{"formula": "Pd4 Sc1 Sn2 Y1", "sg": "No. 166", "case": "(11-20) face, d_slab = 6.9 Å", "xc": "r2SCAN+SOC", "remark": "doubtful: it includes the strain energy of another functional's geometry", "surface energy [J m⁻²]": 1.17}
{"formula": "Lu3ScIn2F14", "sg": "Imm2", "xc": "SevenNet-0 (machine-learned potential)", "highest Gamma-point phonon wavenumber of the calculated cell [1/cm]": 555.4, "mixing energy relative to Sc2InF7 and Lu2InF7 in the Cmmm structure [meV atom⁻¹]": 0.703}
{"formula": "Bi1 Pd4 Pt1", "case": "(010)-oriented slab, ca. 8 Å thick, in the ordered crystal's own setting", "xc": "HSE12", "vacuum work function [eV]": 4.79}
{"formula": "Ti2VO6", "sg": "C222", "case": "Pd substituting for V, 1 in 4", "xc": "PBEsol", "near-Fermi-level density of states (DOS, window half-width ≈ 0.4 eV) [states/eV per atom]": 0.265, "spin polarisation of the electronic states near the Fermi level [%]": 25.64, "total spin moment m_s of the cell [μB]": 0.990, "maximum atom-resolved spin moment [μB]": 0.408}
{"formula": "ScB2C", "sg": "Pmma", "xc": "r2SCAN", "near-Fermi-level density of states (DOS, window half-width ≈ 0.4 eV) [states/eV per atom]": 0.245}
{"formula": "Au1 Cu3 Pd2", "sg": "No. 123", "case": "Fe_Pd, site fraction 1/8", "xc": "r2SCAN", "energy of substitution [eV]": 1.02}
{"formula": "Pb5 Se2 Sn2 Te5", "sg": "No. 8", "case": "Ge_Sn (next to 3 Se and 3 Te), site fraction 1/6", "xc": "mTASK", "remark": "doubtful: the cells may differ in a second way, such as a distortion that only some of them made, so their differences needn't come from the stated change", "calculated largest gap near E_F [eV]": 1.244, "calculated HOMO-LUMO gap [eV]": 1.244}
{"formula": "B20 PtAl", "case": "Si_Pt, doped with 6.25% silicon", "xc": "MS0", "near-Fermi-level density of states (DOS, window half-width ≈ 0.4 eV) [states/eV per atom]": 0.218}
{"formula": "Cd1 Mg2 Se2 Te1", "sg": "No. 36", "xc": "HSE06", "calculated smallest direct gap [eV]": 2.781}
{"formula": "Se5 Te1", "sg": "No. 5", "case": "(100) face, d_slab = 5.3 Å", "xc": "r2SCAN", "CBM depth below vacuum [eV]": 5.41}
{"formula": "Fr3 I1 O1", "sg": "No. 194", "xc": "HSE06", "calculated band gap E_g [eV]": 2.35}
{"formula": "Cu1 Ir1", "sg": "No. 129", "case": "(100) face, d_slab = 10.8 Å", "xc": "r2SCAN+SOC", "near-Fermi-level density of states (DOS, window half-width ≈ 0.2 eV) [states/eV per atom]": 0.805}
{"formula": "Al4 C1 N2 O1", "sg": "No. 121", "case": "P_C, site fraction 1/5", "xc": "TASK", "remark": "doubtful", "total spin moment m_s of the cell [μB]": 0.475, "maximum atom-resolved spin moment [μB]": 0.007}
{"formula": "Nb5Se4", "sg": "I4/m", "xc": "TM", "near-Fermi-level density of states (DOS, window half-width ≈ 0.4 eV) [states/eV per atom]": 0.548}
{"formula": "Al4 Ba2 Ga3 Zn1", "sg": "No. 115", "case": "neutral Al_Ga (4-fold site), 30 atoms/cell", "xc": "PBEsol", "near-Fermi-level density of states (DOS, window half-width ≈ 0.4 eV) [states/eV per atom]": 0.296}
{"formula": "Al2 As5 B2 In1", "sg": "No. 160", "case": "(11-20) face, d_slab = 7.6 Å", "xc": "HSE06", "remark": "doubtful: it includes the strain energy of another functional's geometry", "surface energy [J m⁻²]": 0.41}